Simulation summary

With DFT-r2SCAN, we obtain for monoclinic EuNbO6Sr2 (No. 14) a mean Bader basin volume (Sr) of 16.7 Å³, a mean Bader basin volume (Eu) of 14.7 Å³, a mean Bader basin volume (Nb) of 8.9 Å³ and a mean Bader basin volume (O) of 14.5 Å³.
Calculations on monoclinic Ba2Fe2LiN3 (No. 15) with DFT-r2SCAN yield a shear modulus of 31.5 GPa, a Young's modulus of 82.1 GPa, a Poisson ratio of 0.30, a density of 5.27 g/cm³, a hydrostatic bulk modulus of 68.1 GPa and a universal anisotropy index of 0.86.